compound & theory & remark & result \\
\hline
gas-phase reaction SiH3Cl + HF → SiH3F + HCl & ωB97M(2)//PBE0-D3(BJ) & - & reaction enthalpy at 298 K -37.4 kJ/mol \\
the gas-phase reaction SeH(NEtMe) → SeH2 + MeN=CHMe & ωB97M-V//PBE0-D3(BJ) & not checked against measurements & reaction enthalpy at 298 K 1.3 kJ/mol; Gibbs energy of reaction at 298 K and 1 bar -46 kJ/mol; Gibbs energy of reaction at 500 K and 1 bar -79 kJ/mol; Gibbs energy of reaction at 700 K and 1 bar -110 kJ/mol \\
the gas-phase abstraction SiHCl3 + H → SiHCl2 + HCl & r2SCAN-D4//ωB97X-D3(BJ) & - & reaction enthalpy at 298 K 23.7 kJ/mol \\
the gas-phase ligand exchange CoCp2 + AlH3 → CoHCp + AlH2Cp & r2SCAN-D4//ωB97X-D3(BJ) & not checked against measurements & reaction enthalpy at 298 K 114.7 kJ/mol \\